First-principles data

the cleavage of the In–O bond by aqueous HF2⁻ in the InCl2(H2O)-OIn(OH)2(H2O) cluster model of In2O3 (explicit solvation by 3 further H2O, 1 mol dm⁻³ etchant, mechanism in which the metal first coordinates the new ligand) was studied in r2SCAN-D4/SMD//B3LYP-D4 (remark: this method missed its lab check; includes the metal's uptake of water; the metal may hold too few waters; forms with a further bridge, which can be much lower, were left out), where its Gibbs energy ΔG at 25 °C of the third intermediate referenced to the separated reactants (uncleaved bond, new ligand other than water at the metal centre) equals -60.6 kJ mol⁻¹, its free energy of the fourth transition state (In–O bond breaking with hydrogen transfer) with respect to the isolated reactants at 25 °C equals -57.3 kJ mol⁻¹ and its relative free energy of the product complex (PC) at 25 °C, with the sum of the isolated reactants set to zero equals -62.6 kJ mol⁻¹.
Within ωB97M-V/C-PCM//B3LYP-D4, the breaking of the Si-N bond by H2PO4⁻(aq) in SiN_x modeled as the cluster Si(NH2)2F-N(SiH3)2 (3 additional explicit water molecules, 1 M etchant, associative mechanism) (remark: this method missed its lab check) is found to have a relative Gibbs energy of intermediate 3 (adduct, 25 °C, separated reactants = 0) of -58.2 kJ mol⁻¹, a ΔG(separated reactants → adduct Int4) at 25 °C of -6.2 kJ mol⁻¹, a Gibbs energy change from the separated reactants to the fifth transition state (Si–N bond rupture) at 25 °C of 4.3 kJ mol⁻¹ and a relative free energy of the product complex (PC) at 25 °C, with the sum of the isolated reactants set to zero of -35.7 kJ mol⁻¹.
the aqueous cleavage of the Si-O bond of Si(NH2)2(OH)-OSiH3 (a cluster model of silicon oxynitride) by HO2⁻ (keeping its O-O bond) (3 additional explicit water molecules, 1 M etchant, associative mechanism) was studied in r2SCAN-D4/SMD//B3LYP-D4 (remark: this method missed its lab check), where its relative Gibbs energy of intermediate 3 (adduct, 25 °C, separated reactants = 0) equals 3.5 kJ mol⁻¹, its ΔG(isolated reactants → Si–O cleavage TS4) at 25 °C equals 40.7 kJ mol⁻¹ and its relative free energy of the product complex (PC) at 25 °C, with the sum of the isolated reactants set to zero equals -1.2 kJ mol⁻¹.
Within ωB97M-V/SMD//B3LYP-D4, the cleavage of the Si–O bond by aqueous H2F3⁻ in the Si(OSiH3)F2-OSiH3 cluster model of SiO2 (3 additional explicit water molecules, 1 M etchant, associative mechanism) (remark: this method missed its lab check) is found to have a relative Gibbs energy of intermediate 3 (adduct, 25 °C, separated reactants = 0) of -6.7 kJ mol⁻¹.
the aqueous cleavage of the Si-O bond of Si(CF3)(OH)2-OSiH3 (a cluster model of a low-k film or a silane's monolayer) by water (helped by H3PO4) (3 further explicit waters, etchant at 1 mol/L, associative path) was studied in ωB97M-V/C-PCM//B3LYP-D4 (remark: this method missed its lab check), where its relative Gibbs energy of intermediate 3 (adduct, 25 °C, separated reactants = 0) equals 50.9 kJ mol⁻¹, its ΔG(isolated reactants → Si–O cleavage TS4) at 25 °C equals 50.6 kJ mol⁻¹ and its relative free energy of the product complex (PC) at 25 °C, with the sum of the isolated reactants set to zero equals 30.4 kJ mol⁻¹.
Within ωB97M-V/C-PCM//B3LYP-D4, H3PO4-mediated Si–N bond cleavage in the SiF3-NHSiH3 cluster model of SiN_x in water (6 additional explicit water molecules, 1 M etchant, associative mechanism) (remark: this method missed its lab check) is found to have a relative Gibbs energy of intermediate 3 (adduct, 25 °C, separated reactants = 0) of -19.3 kJ mol⁻¹, a ΔG‡ of TS4 (H transfer) measured from the separated reactants at 25 °C of -6.7 kJ mol⁻¹, a ΔG(separated reactants → adduct Int4) at 25 °C of -14.1 kJ mol⁻¹, a Gibbs energy change from the separated reactants to the fifth transition state (Si–N bond rupture) at 25 °C of 28.2 kJ mol⁻¹ and a relative free energy of the product complex (PC) at 25 °C, with the sum of the isolated reactants set to zero of -37.4 kJ mol⁻¹.
Within ωB97M-V/C-PCM//B3LYP-D4, the aqueous cleavage of the Si-Si bond of SiH(NH2)2-SiH3 (a cluster model of silicon-rich nitride) by water (microsolvated by 3 additional waters, in pure water, associative channel) (remark: this method missed its lab check) is found to have a relative Gibbs energy of intermediate 3 (adduct, 25 °C, separated reactants = 0) of -14.9 kJ mol⁻¹, a Gibbs energy of the fourth transition state relative to the separated reactants (Si-Si breaks, 25 °C) of 12.8 kJ/mol, a free energy of the fourth intermediate referenced to the isolated reactants, bond broken with a new group on the centre, T = 25 °C of -25.2 kJ mol⁻¹, a Gibbs energy of the hydrogen-transfer transition state TS5 referenced to infinitely separated reactants at 25 °C of -16.5 kJ mol⁻¹ and a relative free energy of the product complex (PC) at 25 °C, with the sum of the isolated reactants set to zero of -109.4 kJ mol⁻¹.
Within PBE0-D3(BJ)/SMD//B3LYP-D4, the aqueous cleavage of the Si-O bond of Si(NH2)2(OH)-OSiH3 (a cluster model of silicon oxynitride) by two HF (3 further explicit waters, etchant at 1 mol/L, its parts already together, associative path) (remark: this method missed its lab check) is found to have a relative Gibbs energy of intermediate 3 (adduct, 25 °C, separated reactants = 0) of -71.2 kJ mol⁻¹, a ΔG‡ of TS4 (H transfer) measured from the separated reactants at 25 °C of -42.5 kJ mol⁻¹, a ΔG(separated reactants → adduct Int4) at 25 °C of -51.6 kJ mol⁻¹, a Gibbs energy change from the separated reactants to the fifth transition state (Si–O bond rupture) at 25 °C of -37.8 kJ mol⁻¹ and a relative free energy of the product complex (PC) at 25 °C, with the sum of the isolated reactants set to zero of -92.7 kJ mol⁻¹.
the aqueous cleavage of the Ge-O bond of Ge(OH)3-OSiH3 (a cluster model of SiGe's oxide) by oxalic acid (3 additional explicit water molecules, 1 M etchant, associative mechanism) was studied in PBE0-D3(BJ)/SMD//B3LYP-D4 (remark: this method missed its lab check), where its relative Gibbs energy of intermediate 3 (adduct, 25 °C, separated reactants = 0) equals 5.9 kJ mol⁻¹, its ΔG(separated reactants → adduct Int4) at 25 °C equals 10.4 kJ mol⁻¹, its Gibbs energy of the hydrogen-transfer transition state TS5 referenced to infinitely separated reactants at 25 °C equals 25.4 kJ mol⁻¹, its relative Gibbs energy of intermediate 5 (adduct, 25 °C, separated reactants = 0) equals 25.9 kJ mol⁻¹, its Gibbs free energy change ΔG from the free reactants to the 6th intermediate (adduct) at 25 °C equals 38.1 kJ mol⁻¹ and its Gibbs energy of the seventh transition state relative to the separated reactants, Ge-O breaks, 25 °C equals 37.8 kJ mol⁻¹.
Within ωB97M-V/SMD//B3LYP-D4, aqueous-phase Si-N cleavage by HF + H3PO4 in Si(OH)2F-NHSiH3 (SiN cluster model) (microsolvated by 3 additional H2O, c(preassociated etchant) = 1 mol/L, associative path) (remark: this method missed its lab check) is found to have a relative Gibbs energy of intermediate 3 (adduct, 25 °C, separated reactants = 0) of -17.7 kJ mol⁻¹, a ΔG(isolated reactants → Si–N cleavage TS4) at 25 °C of -4.5 kJ mol⁻¹ and a relative free energy of the product complex (PC) at 25 °C, with the sum of the isolated reactants set to zero of -47.9 kJ mol⁻¹.
Within LC-ωPBE-D3(BJ)/SMD//B3LYP-D4, the aqueous cleavage of the Si-N bond of SiF2-NH in the ring SiF2NH(SiH2NH) (a cluster model of silicon nitride) by water (helped by H3PO4) (3 further explicit waters, etchant at 1 mol/L, associative path) (remark: this method missed its lab check) is found to have a relative Gibbs energy of intermediate 3 (adduct, 25 °C, separated reactants = 0) of -44.9 kJ mol⁻¹, a ΔG(separated reactants → adduct Int4) at 25 °C of -37.7 kJ mol⁻¹, a relative Gibbs energy of intermediate 5 (adduct, 25 °C, separated reactants = 0) of -30.1 kJ mol⁻¹, a Gibbs energy change from the separated reactants to the fifth transition state (Si–O bond rupture) at 25 °C of -21.5 kJ mol⁻¹, a Gibbs free energy change ΔG from the free reactants to the 6th intermediate (adduct) at 25 °C of -63.1 kJ mol⁻¹ and a free energy of the sixth transition state (Si-N bond breaking) relative to the isolated reactants at 25 °C of -57.7 kJ mol⁻¹.
Within r2SCAN-D4/SMD//B3LYP-D4, Si–C bond cleavage in the low-k organosilicate cluster model Si(OH)F2–CH3 by F⁻ with NH4⁺ in aqueous solution (microsolvated by 3 additional H2O, c(preassociated etchant) = 1 mol/L, associative path) (remark: this method missed its lab check) is found to have a relative Gibbs energy of intermediate 3 (adduct, 25 °C, separated reactants = 0) of 54.2 kJ mol⁻¹, a Gibbs energy of the fourth transition state relative to the separated reactants (Si-C breaks and H transfer, 25 °C) of 134.6 kJ/mol and a relative free energy of the product complex (PC) at 25 °C, with the sum of the isolated reactants set to zero of -97.4 kJ mol⁻¹.
attack by H2O2, with retention of its O–O bond, that ruptures the Ti–O bond of a Ti(OH)F2-OTi(OH)3 cluster representing TiO2 in aqueous medium (explicit solvation by 3 further H2O, 1 mol dm⁻³ etchant, mechanism in which the metal first coordinates the new ligand) was studied in ωB97M-V/C-PCM//B3LYP-D4 (remark: this method missed its lab check; includes the metal's uptake of water; the metal may hold too few waters; forms with a further bridge, which can be much lower, were left out), where its Gibbs energy ΔG at 25 °C of the third intermediate referenced to the separated reactants (uncleaved bond, new ligand other than water at the metal centre) equals -67.4 kJ mol⁻¹, its ΔG(isolated reactants → Ti–O cleavage TS4) at 25 °C equals -25.5 kJ mol⁻¹ and its relative free energy of the product complex (PC) at 25 °C, with the sum of the isolated reactants set to zero equals -48.0 kJ mol⁻¹.
the aqueous cleavage of the Si-N bond of Si(NH2)2F-N(SiH3)2 (a cluster model of silicon nitride) by the HO2⁻ anion with its O-O bond intact (3 additional explicit water molecules, 1 M etchant, associative mechanism) was studied in ωB97M-V/C-PCM//B3LYP-D4 (remark: this method missed its lab check), where its relative Gibbs energy of intermediate 3 (adduct, 25 °C, separated reactants = 0) equals -31.8 kJ mol⁻¹, its ΔG‡ of TS4 (H transfer) measured from the separated reactants at 25 °C equals -11.4 kJ mol⁻¹, its ΔG(separated reactants → adduct Int4) at 25 °C equals -14.4 kJ mol⁻¹, its Gibbs energy of the fifth transition state relative to the separated reactants, Si-N breaks and H transfer, 25 °C equals 48.9 kJ mol⁻¹ and its relative free energy of the product complex (PC) at 25 °C, with the sum of the isolated reactants set to zero equals -28.6 kJ mol⁻¹.
Within LC-ωPBE-D3(BJ)/SMD//B3LYP-D4, hydrolysis of the Si–N bond in the silicon nitride cluster model SiF3-NHSiH3 by water in aqueous solution (microsolvated by 2 additional waters, in pure water, associative channel) (remark: this method missed its lab check) is found to have a relative Gibbs energy of intermediate 3 (adduct, 25 °C, separated reactants = 0) of 15.4 kJ mol⁻¹, a ΔG‡ of TS4 (H transfer) measured from the separated reactants at 25 °C of 18.9 kJ mol⁻¹, a ΔG(separated reactants → adduct Int4) at 25 °C of -19.3 kJ mol⁻¹ and a relative free energy of the product complex (PC) at 25 °C, with the sum of the isolated reactants set to zero of -45.7 kJ mol⁻¹.
the Si–N bond-breaking reaction of Si(NH2)(OH)2-N(SiH3)2 (a cluster representing silicon nitride) with F⁻ and NH4⁺ in water (microsolvated by 3 additional H2O, c(preassociated etchant) = 1 mol/L, associative path) was studied in LC-ωPBE-D3(BJ)/SMD//B3LYP-D4 (remark: this method missed its lab check), where its relative Gibbs energy of intermediate 3 (adduct, 25 °C, separated reactants = 0) equals 17.6 kJ mol⁻¹, its ΔG(isolated reactants → Si–N cleavage TS4) at 25 °C equals 38.5 kJ mol⁻¹ and its relative free energy of the product complex (PC) at 25 °C, with the sum of the isolated reactants set to zero equals -31.9 kJ mol⁻¹.